First-principles data

SrLaPt4 (F-43m) by r2SCAN → plasma frequency 4.39 eV, rms Fermi velocity 4.45 ×10⁵ m/s, resistivity times mean free path 12.2 ×10⁻¹⁶ Ω m²
KMo2O2Cl7 (C2/c) by r2SCAN+U+rVV10 shifted to the HSE06 gap → refractive index at long wavelengths 1.92, electronic permittivity 3.69, refractive index at 589 nm 1.99, birefringence at long wavelengths 0.087, birefringence at 589 nm 0.117, Abbe number 16